First-principles data

* Ir1 Mg1 (C2/m): DFT (r2SCAN) resistivity × MFP, worst axis 27.1 ×10⁻¹⁶ Ω m²
* AgGaCr2O8·2H2O (P-1): DFT (r2SCAN) electron DOS effective mass 4.8 m0, effective density of states at the conduction band edge at 300 K 2.6e+20 cm⁻³, energy separation to the next conduction band 0.20 eV, hole mass 13 m0, m$_{dh}$* 10 m0, valence band effective density of states N$_{v}$ at 300 K 8.3e+20 cm⁻³
* Sr$_{2}$MnReO$_{6}$ double perovskite: r2SCAN+U Bader partial charge averaged over Sr sites 1.64 e, Bader partial charge averaged over Mn sites 1.57 e, Bader partial charge averaged over Re sites 2.80 e, Bader partial charge averaged over O sites -1.27 e
* Ni1 Pd3 Te2 (Ibam): DFT (r2SCAN) imaginary dielectric function ε$_{2}$ (interband only) at 3 eV 10, imaginary dielectric function ε$_{2}$ (interband only) at 5 eV 6.4
* In3 Ir1 Mg3 Pd2 (P$\bar{6}$2m): DFT (r2SCAN) heat of formation -0.45 eV per atom
* Ir1 Ni1 Si1 (Pnma): DFT (r2SCAN) optical absorption per unit volume of a small spherical particle in water between 400 and 700 nm 14 μm²/μm³, optical absorption per unit volume of a small spherical particle in water between 700 and 1350 nm 4.1 μm²/μm³
* Se3 Ta2 (P2$_{1}$/m): DFT (r2SCAN) K$_{0}$ 72 GPa
* LaCmV$_{2}$O$_{8}$ (I$\bar{4}$m2): hybrid DFT (HSE06) calculated E$_{g}$ 4.23 eV
* As3 Na1 O12 Sn2 (R$\bar{3}$c): DFT (r2SCAN) K$_{0}$ 100 GPa
* C$_{4}$H$_{10}$N$_{4}$Si (P2$_{1}$): r2SCAN+rVV10 electron occupation of the 3p subshell per silicon atom 1.7, mean energy of the filled silicon 3p states measured from the valence band edge -3.74 eV, electron occupation of the 2p subshell per carbon atom 3.4, mean energy of the filled carbon 2p states measured from the valence band edge -2.62 eV, electron occupation of the 2p subshell per nitrogen atom 3.4, mean energy of the filled nitrogen 2p states measured from the valence band edge -3.26 eV
* Hf1 Mn2 O6 Ti1 (R3): r2SCAN+U ratio of bulk modulus to shear modulus 2.27, longitudinal speed of sound 6.85 km/s, transverse sound velocity 3.61 km/s, average sound speed v$_{avg}$ 4.03 km/s, Debye temperature T$_{D}$ 534 K, κ$_{min}$ 1.5 W/m-K
* Ti2TaBi (P4/mmm): DFT (r2SCAN) optical absorption per unit volume of a small spherical particle in water between 400 and 700 nm 12 μm²/μm³, optical absorption per unit volume of a small spherical particle in water between 700 and 1350 nm 4.2 μm²/μm³